DFT results

When Co2 Os1 (#15) is calculated with SCAN (remark: doubtful: it includes the strain energy of another functional's geometry), the ΔE_mix vs. P63/mmc Os and P63/mmc Co is 217.9 meV/atom. We ran LAK on the (001) surface of SnGe2O6 (C2/c) (5.3 Å film) (remark: doubtful: it includes the strain energy of another functional's geometry) and found that its surface energy per unit area is 1.43 J m-2. When a 2D sheet of Bi2 La2 O2 S1 Se3 is calculated with MACE-MPA-0 (machine-learned potential), the heat of formation is -1.80 eV/atom. When Co1 Ni6 Pt1 Si8 (#6) is calculated with PBE (remark: doubtful: it includes the strain energy of another functional's geometry), the heat of formation is -0.51 eV/atom.